Simulation summary

formula, space group, system, theory, remark, result
hafnium orthosilicate, I41/amd, Bi atom occupying a Si lattice site (Bi_Si), G0W0@r2SCAN + r2SCAN relaxation energies, "spin-orbit coupling matters here, and is left out; may be too deep; a charge may not be stable; the host's gap may be too narrow; not converged with the cell's size; not checked against measurements", transition level above valence band (-1/-2) 6.97 eV; transition level above valence band (-2/-3) 6.72 eV
"Si-O bond of Si(OH)2-O in the Si(OH)2O(SiH2O)3 ring broken by aqueous HF, as a cluster model of SiO2", -, "associative attack at 1 molar etchant, with 3 more water molecules included explicitly", LC-ωPBE-D3(BJ)/SMD//B3LYP-D4, this method missed its lab check, "Gibbs energy of the first transition state relative to the separated reactants (Si-F forms and 3 H transfers, 25 °C) 60.0 kJ/mol; Gibbs energy of the first intermediate relative to the separated reactants (adduct, 25 °C) 19.7 kJ/mol; Gibbs energy of the second intermediate relative to the separated reactants (adduct, 25 °C) 41.4 kJ/mol; Gibbs energy of the third transition state relative to the separated reactants (H transfer, 25 °C) 42.9 kJ/mol; Gibbs energy of the third intermediate relative to the separated reactants (adduct, 25 °C) 45.8 kJ/mol"
o-Hf0.5Zr0.5O2(100)/a-Al2O3 heterostructure, -, "interstitial O (charge +2; spin moment 2 μB; 0.6 Å into the amorphous Al2O3 from the interface; nearest its centre are O at 0.0 Å, O at 1.2 Å and O at 2.2 Å) in a stack", PBEsol on HSE06 geometries, atoms' shifts narrowly missed their lab check; one small model of the interface; the alloy is an ordered stand-in; a lower structure may be missing, initial-state O 1s binding-energy shift caused by the defect (one atom 2.7 Å from the defect's centre) 0.68 eV; initial-state Al 2p binding-energy shift caused by the defect (one atom 2.8 Å from the defect's centre) 1.00 eV; initial-state O 1s binding-energy shift caused by the defect (one atom 2.8 Å from the defect's centre) 0.51 eV; initial-state Zr 3d binding-energy shift caused by the defect (one atom 2.9 Å from the defect's centre) 0.40 eV; initial-state Al 2p binding-energy shift caused by the defect (one atom 3.0 Å from the defect's centre) 0.38 eV; initial-state Hf 4f binding-energy shift caused by the defect (one atom 3.2 Å from the defect's centre) 0.44 eV
MFM capacitor of o-phase (Pca21) Hf0.5Zr0.5O2 (001) with its TaN(001) top and bottom electrodes shorted, -, "8 cation layers, ordered alloy, rock-salt TaN strained to match the film, abrupt interfaces, single domain, polarization referenced to cubic fluorite", TASK on r2SCAN+rVV10 geometries, the same calculation in r2SCAN+rVV10 missed its lab check; the electrode is strained by up to 6.9%; includes any change in the interface's bonding, change in the electron barrier on polarization switching (pointing away from the electrode minus toward it) 0.61 eV
aqueous cleavage of the Si-Si bond of SiF3-SiH2CH3 (a cluster model of carbon-doped silicon) by water, -, "3 further explicit waters, in pure water, a second alternative to the lowest path found, associative path", ωB97M-V/SMD//B3LYP-D4, this method missed its lab check; a structure keeps a stray imaginary mode, Gibbs energy barrier at 25 °C (largest rise from the reactants or any minimum reached first) 139.0 kJ/mol
"indium gallium oxide (amorphous, 1 In per 1 Ga)", -, "O atom (bonded to 1 In and 2 Ga at 1.88 to 2.16 Å), defect-free quenched configuration #5", HSE06 on r2SCAN geometries, such values missed their lab check; a learned potential made the glass, quadrupole coupling C_Q of ¹⁷O 5.49 MHz
H loss from adsorbed Si2H6 to give SiH3SiH2* and H* on the Ni/Si termination of NiSi(111) after preadsorption of 2.6 PF3/nm², -, 1.16 nm² of surface per periodic cell, harmonic transition-state theory on rev-vdW-DF2, "this method missed its lab check on clean surfaces' barriers; the layer rearranges into a higher form than its reference, and a lower one may exist; any barrier to entering the layer is left out", "log10 of the reaction probability per collision from the gas (300 °C, if the layer doesn't block it) -3.4"
HfO2, Pca21, "F on O's site next to Ti on Hf's site, charge +2, spin 1/2, on the O site with 3 Hf at a mean 2.10 Å, about C1 symmetry, nucleus: Ti with 6 O at 1.88 to 2.10 Å and 1 F at 2.47 Å, part of the defect, 2.1 Å from the atom with the most spin", DD-PBE0 on HSE06 geometries, not checked against measurements; the electron may be partly the host's own, quadrupole coupling eQVzz/h of ⁴⁷Ti 45.7 MHz